attack of two HF on the Si-C bond of Si(OH)F₂-CH₂SiH₃ (cluster model for SiC or SiCO) in water, 3 further explicit waters, etchant at 1 mol/L, its parts already together, associative path
functional: r2SCAN-D4/SMD//B3LYP-D4
remark: this method missed its lab check
G_rel of the reactant complex (RC) at 25 °C, with the infinitely separated reactants set to zero: 22.3 kJ mol⁻¹
ΔG(separated reactants → TS1) for Si-F formation with 4 H transfers at 25 °C: 38.7 kJ mol⁻¹
Gibbs free energy at 25 °C of adduct intermediate Int1 referenced to the infinitely separated reactants: 22.0 kJ mol⁻¹
relative Gibbs energy of TS2 (Si-F formation and H transfer, 25 °C, separated reactants = 0): 47.4 kJ mol⁻¹
ΔG of the second intermediate vs. separated reactants (adduct, 25 °C): 32.5 kJ mol⁻¹
Gibbs energy of the third transition state relative to the separated reactants (Si-C breaks and 3 H transfers, 25 °C): 120.6 kJ/mol

wet-chemical oxidation of the Ge-Ge bond in the germanium model cluster GeH(GeH₃)(OH)-GeH₃ by aqueous H₂O₂ containing HCl, 3 further explicit waters, etchant at 1 mol/L, its parts already together, multistep oxidation
functional: ωB97M-V/C-PCM//B3LYP-D4
remark: this method missed its lab check
G_rel of the reactant complex (RC) at 25 °C, with the infinitely separated reactants set to zero: 18.3 kJ mol⁻¹
Gibbs free energy at 25 °C of adduct intermediate Int1 referenced to the infinitely separated reactants: 5.8 kJ mol⁻¹
ΔG of the second intermediate vs. separated reactants (adduct, 25 °C): 26.1 kJ mol⁻¹
Gibbs energy of the third transition state relative to the separated reactants (2 Ge-O bonds form, Ge-Ge breaks, O-O breaks and H transfer, 25 °C): 112.4 kJ/mol
free energy of the product complex with respect to the isolated reactants at 25 °C: -359.4 kJ mol⁻¹

the aqueous cleavage of the Si-Ge bond of Si(GeH3)3-GeH3 (a cluster model of SiGe) by F⁻ with NH4⁺, 3 further explicit waters, etchant at 1 mol/L, its parts already together, associative path
functional: r2SCAN-D4/SMD//B3LYP-D4
remark: this method missed its lab check
G_rel of the reactant complex (RC) at 25 °C, with the infinitely separated reactants set to zero: 27.6 kJ mol⁻¹
ΔG of TS1 for Si-F bond formation at 25 °C with respect to the separate reactants: 82.9 kJ mol⁻¹
Gibbs free energy at 25 °C of adduct intermediate Int1 referenced to the infinitely separated reactants: 67.8 kJ mol⁻¹
Gibbs free energy of TS2 (Si–Ge bond cleavage) relative to the separated reactants at 25 °C: 101.0 kJ mol⁻¹
G_rel of intermediate 2 after bond scission and attachment of a new group to the center (25 °C, reference: separated reactants): 94.6 kJ mol⁻¹
ΔG(TS3, 2 H transfers) vs. separated reactants at 25 °C: 115.2 kJ mol⁻¹

cleavage of the Si–N bond of the silicon nitride cluster model SiF₃-NHSiH₃ by H₃PO₄ in aqueous solution, 1 further explicit water, etchant at 1 mol/L, associative path
functional: r2SCAN-D4/SMD//B3LYP-D4
remark: this method missed its lab check
G_rel of the reactant complex (RC) at 25 °C, with the infinitely separated reactants set to zero: 18.4 kJ mol⁻¹
ΔG of TS1 for Si-O bond formation at 25 °C with respect to the separate reactants: 25.8 kJ mol⁻¹
Gibbs free energy at 25 °C of adduct intermediate Int1 referenced to the infinitely separated reactants: 5.0 kJ mol⁻¹
Gibbs free energy of the second transition state (H transfer) relative to the separated reactants at 25 °C: 11.6 kJ mol⁻¹
ΔG of the second intermediate vs. separated reactants (adduct, 25 °C): -13.6 kJ mol⁻¹
ΔG(TS3, Si–O formation) vs. separated reactants at 25 °C: 0.1 kJ mol⁻¹

H₃PO₄-mediated Si–O bond scission in the SiO₂ model cluster Si(OSiH₃)F₂-OSiH₃ in water, 1 further explicit water, etchant at 1 mol/L, associative path
functional: ωB97M-V/SMD//B3LYP-D4
remark: this method missed its lab check
G_rel of the reactant complex (RC) at 25 °C, with the infinitely separated reactants set to zero: 25.6 kJ mol⁻¹
ΔG of TS1 for Si-O bond formation at 25 °C with respect to the separate reactants: 36.2 kJ mol⁻¹
Gibbs energy of the addition intermediate at 25 °C measured from the isolated reactants: 33.5 kJ mol⁻¹
ΔG‡ of the second TS (Si–O scission with H transfer, 25 °C) measured from the separated reactants: 55.6 kJ mol⁻¹
free energy of the product complex with respect to the isolated reactants at 25 °C: 37.3 kJ mol⁻¹

wet-chemical oxidation of the Ge–Ge bond in the germanium model Ge(GeH₃)(OH)F-GeH₃ with aqueous H₂O₂ as the oxidant, 3 further explicit waters, etchant at 1 mol/L, multistep oxidation
functional: PBE0-D3(BJ)/SMD//B3LYP-D4
remark: this method missed its lab check
G_rel of the reactant complex (RC) at 25 °C, with the infinitely separated reactants set to zero: 14.5 kJ mol⁻¹
ΔG(separated reactants → TS1) for Ge-O formation with 2 H transfers at 25 °C: 61.2 kJ mol⁻¹
Gibbs energy of the addition intermediate at 25 °C measured from the isolated reactants: 62.2 kJ mol⁻¹
G(TS2) − G(separated reactants) at 25 °C (TS2: Ge–O formation, Ge–Ge and O–O cleavage): 104.6 kJ mol⁻¹
free energy of the product complex with respect to the isolated reactants at 25 °C: -348.3 kJ mol⁻¹

aqueous cleavage of the Si-H bond of Si-H on the dimer of a nine-atom cage cut from Si(100) and capped with H (a cluster model of silicon) by NH2O⁻, 3 further explicit waters, etchant at 1 mol/L, associative path
functional: PBE0-D3(BJ)/SMD//B3LYP-D4
remark: this method missed its lab check
G_rel of the reactant complex (RC) at 25 °C, with the infinitely separated reactants set to zero: 24.5 kJ mol⁻¹
ΔG of TS1 for Si-O bond formation at 25 °C with respect to the separate reactants: 31.1 kJ mol⁻¹
Gibbs energy of the addition intermediate at 25 °C measured from the isolated reactants: 12.8 kJ mol⁻¹
ΔG(separated reactants → TS2) for Si–H bond cleavage with transfer of H at 25 °C: 78.4 kJ mol⁻¹
free energy of the product complex with respect to the isolated reactants at 25 °C: -29.9 kJ mol⁻¹

H₃PO₄-mediated Mo–O bond scission in the MoO₃ model cluster MoO₂(OH)-OMoO₂OH in water, 2 further explicit waters, etchant at 1 mol/L, a path on which the metal first binds the new group
functional: r2SCAN-D4/SMD//B3LYP-D4
remark: this method missed its lab check; includes the metal's uptake of water; the metal may hold too few waters; forms with a further bridge, which can be much lower, were left out
G_rel of the reactant complex (RC) at 25 °C, with the infinitely separated reactants set to zero: -7.1 kJ mol⁻¹
ΔG at 25 °C from the separated reactants to the first transition state (Mo–O bond formation with hydrogen transfer): 14.2 kJ mol⁻¹
Gibbs energy change at 25 °C from the separated reactants to the first intermediate (bond uncleaved, metal bearing a new group other than water): -24.2 kJ mol⁻¹
Gibbs free energy of the second transition state (H transfer) relative to the separated reactants at 25 °C: 0.6 kJ mol⁻¹
Gibbs free energy of the second intermediate (bond intact, new non-water ligand on the metal) relative to the separated reactants at 25 °C: 1.2 kJ mol⁻¹
G_rel of the 3rd TS (Mo-O bond-breaking step, T = 25 °C, zero at isolated reactants): 6.1 kJ mol⁻¹

NH₂O⁻-induced Si–Si cleavage of SiH(SiH₃)(OH)-SiH₃ in water (cluster model for Si), 3 further explicit waters, etchant at 1 mol/L, associative path
functional: ωB97M-V/SMD//B3LYP-D4
remark: this method missed its lab check
G_rel of the reactant complex (RC) at 25 °C, with the infinitely separated reactants set to zero: -17.9 kJ mol⁻¹
ΔG at 25 °C from the separated reactants to the first transition state (Si–O bond formation with hydrogen transfer): 9.2 kJ mol⁻¹
Gibbs free energy at 25 °C of adduct intermediate Int1 referenced to the infinitely separated reactants: -15.9 kJ mol⁻¹
ΔG(TS2, Si–Si cleavage) vs. separated reactants at 25 °C: 10.1 kJ mol⁻¹
G_rel of intermediate 2 after bond scission and attachment of a new group to the center (25 °C, reference: separated reactants): -6.2 kJ mol⁻¹
Gibbs energy ΔG of transition state 3 (hydrogen transfer step) with respect to infinitely separated reactants at 25 °C: -5.1 kJ mol⁻¹

SiH(GeH₃)₂-GeH₃ + HF₂⁻ + NH₄⁺ reaction (aqueous, Si-Ge cleavage, SiGe cluster model), 3 further explicit waters, etchant at 1 mol/L, its parts already together, associative path
functional: r2SCAN-D4/SMD//B3LYP-D4
remark: this method missed its lab check
G_rel of the reactant complex (RC) at 25 °C, with the infinitely separated reactants set to zero: 25.1 kJ mol⁻¹
ΔG(separated reactants → TS1) for Si-F formation with 2 H transfers at 25 °C: 72.4 kJ mol⁻¹
Gibbs free energy at 25 °C of adduct intermediate Int1 referenced to the infinitely separated reactants: 64.6 kJ mol⁻¹
G_rel of intermediate 2 after bond scission and attachment of a new group to the center (25 °C, reference: separated reactants): 98.2 kJ mol⁻¹
Gibbs energy ΔG of transition state 3 (hydrogen transfer step) with respect to infinitely separated reactants at 25 °C: 91.5 kJ mol⁻¹
free energy of the product complex with respect to the isolated reactants at 25 °C: -19.3 kJ mol⁻¹

H₃PO₄-mediated Ge–O bond scission in the GeO₂ model cluster Ge(OGeH₃)₂(OH)-OGeH₃ in water, 3 further explicit waters, etchant at 1 mol/L, associative path
functional: ωB97M-V/SMD//B3LYP-D4
remark: this method missed its lab check
G_rel of the reactant complex (RC) at 25 °C, with the infinitely separated reactants set to zero: 4.7 kJ mol⁻¹
ΔG of TS1 for Ge-O bond formation at 25 °C with respect to the separate reactants: 26.9 kJ mol⁻¹
Gibbs free energy at 25 °C of adduct intermediate Int1 referenced to the infinitely separated reactants: 21.5 kJ mol⁻¹
Gibbs free energy of TS2 (2 H transfers) relative to the separated reactants at 25 °C: 40.4 kJ mol⁻¹
ΔG of the second intermediate vs. separated reactants (adduct, 25 °C): 15.2 kJ mol⁻¹
G_rel of the 3rd TS (Ge-O bond-breaking step, T = 25 °C, zero at isolated reactants): 33.1 kJ mol⁻¹

reaction of H₃O⁺(aq) with the TiO₂ model cluster Ti(OH)₃-OTi(OH)₃ that hydrolyzes the Ti–O bond, 3 further explicit waters, etchant at 1 mol/L, hydrolysis
functional: ωB97M-V/SMD//B3LYP-D4
remark: this method missed its lab check; includes the metal's uptake of water; the metal may hold too few waters; forms with a further bridge, which can be much lower, were left out
G_rel of the reactant complex (RC) at 25 °C, with the infinitely separated reactants set to zero: -16.9 kJ mol⁻¹
G(TS) − ΣG(isolated reactants) for Ti–O bond cleavage at 25 °C: 23.0 kJ mol⁻¹
free energy of the product complex with respect to the isolated reactants at 25 °C: 4.4 kJ mol⁻¹